Simulation summary

Within optB86b-vdW, an AbA BcB-stacked MoSe2 bilayer at 0° twist (atomic planes listed from the bottom, A/B/C for anions and a/b/c for cations) (remark: not checked against measurements; sensitive to the choice of valence shells) is found to have an interlayer separation measured between the facing planes of atoms of 3.170 Å.
a bilayer of α-In2Se3 (fourfold side down) in AbBcA BaAcB stacking (sites lettered from the bottom, anions in capitals) was studied in LDA (remark: not checked against measurements; rough, as the gap is nearly or fully closed; a layer's own planes slip at some shifts, so it may keep its form only by symmetry), where its interlayer separation measured between the facing planes of atoms equals 2.850 Å, its ΔV (top vacuum − bottom vacuum) equals -2061.2 mV, its wavenumber of the rigid-layer shear mode equals 13.3 cm⁻¹ and its rigid-layer LBM frequency equals 23.2 cm⁻¹.